Calculated properties

Compound & Space group & System & Functional & Remark & Result & experiment \\
\hline
BNbO$_{4}$ & F$\bar{4}$3m & +1% equibiaxial strain in (001) & HSE06+BSE & - & binding energy of the lowest direct exciton 2.101 eV; energy of the lowest bright exciton 4.395 eV; refractive index at 589 nm with excitons 1.767 & - \\
LaTaO4 & Cmc21 & - & HSE06+BSE & doubtful & binding energy of the lowest direct exciton 0.412 eV; refractive index at 589 nm with excitons 2.242 & - \\
RbClF2 & R-3m & - & HSE06+BSE & - & binding energy of the lowest direct exciton 4.689 eV; energy of the lowest bright exciton 4.702 eV & - \\
BrINa4O & I4mm & - & HSE06+BSE & - & binding energy of the lowest direct exciton 0.663 eV; energy of the lowest bright exciton 2.846 eV; refractive index at 589 nm with excitons 2.003 & - \\
wolframite-type TaScO$_{4}$ & P2/c & [100] axis strained by +2%, remaining dimensions unchanged & HSE06+BSE & - & binding energy of the lowest direct exciton 0.648 eV; energy of the lowest bright exciton 5.166 eV; refractive index at 589 nm with excitons 2.267 & - \\
SrHfO3 & Cmcm & - & HSE06+BSE & - & binding energy of the lowest direct exciton 0.542 eV; refractive index at 589 nm with excitons 2.039 & - \\
double perovskite TaAlSr$_{2}$O$_{6}$ & - & - & HSE06+BSE & - & binding energy of the lowest direct exciton 0.748 eV; refractive index at 589 nm with excitons 2.136 & - \\
YLaO$_{3}$ & R$\bar{3}$ & - & HSE06+BSE & doubtful & binding energy of the lowest direct exciton 0.639 eV; energy of the lowest bright exciton 5.216 eV; refractive index at 589 nm with excitons 2.085 & - \\
CaMgSe2 & R3m & - & HSE06+BSE & - & binding energy of the lowest direct exciton 0.283 eV; refractive index at 589 nm with excitons 2.662 & - \\
ZnGaScO$_{4}$ & R3m & +1.5% equibiaxial strain in (0001) & HSE06+BSE & - & binding energy of the lowest direct exciton 0.435 eV; energy of the lowest bright exciton 3.813 eV; refractive index at 589 nm with excitons 2.023 & - \\
zircon-type VYO$_{4}$ & - & - & HSE06+BSE & - & binding energy of the lowest direct exciton 1.333 eV; energy of the lowest bright exciton 3.655 eV; refractive index at 589 nm with excitons 2.074 & refractive index = 2.1 (tetragonal, single crystal, average index) \\
LuLaO$_{3}$ & Pnma & +2% uniaxial strain parallel to [100] & HSE06+BSE & doubtful & binding energy of the lowest direct exciton 0.534 eV; energy of the lowest bright exciton 5.717 eV; refractive index at 589 nm with excitons 2.089 & - \\
ordered K$_{0.5}$Li$_{0.5}$F & C2/m & - & HSE06+BSE & - & binding energy of the lowest direct exciton 1.927 eV; energy of the lowest bright exciton 6.290 eV; refractive index at 589 nm with excitons 1.459 & - \\
CsBr & P6$_{3}$/mmc & from an initial WZ structure & G0W0+BSE & - & binding energy of the lowest direct exciton 1.212 eV; energy of the lowest bright exciton 5.775 eV; refractive index at 589 nm with excitons 1.560 & CsBr (phase not stated): refractive index = 1.6783 (at 10000 nm, 80 K) \\
AlPS$_{4}$ & I222 & - & G0W0+BSE & - & binding energy of the lowest direct exciton 1.038 eV; refractive index at 589 nm with excitons 2.120 & - \\
RbScZnBr6 & P312 & - & HSE06+BSE & - & binding energy of the lowest direct exciton 1.082 eV; energy of the lowest bright exciton 3.158 eV; refractive index at 589 nm with excitons 2.055 & - \\